[r²SCAN+U] K4NaNp3O8 (R-3m): K 3p electron count per atom (filled states) = 5.9, DOS-weighted average of E − E_F over occupied K 3p states = -15.60 eV, Np 6d electron count per atom (filled states) = 1.4, DOS-weighted average of E − E_F over occupied Np 6d states = -5.10 eV, Np 5f electron count per atom (filled states) = 3.9, DOS-weighted average of E − E_F over occupied Np 5f states = -2.01 eV
[r²SCAN] Ba2PbO3 (P-1): average net Bader charge per Ba atom = 1.52 e, average net Bader charge per Pb atom = 1.02 e, average net Bader charge per O atom = -1.35 e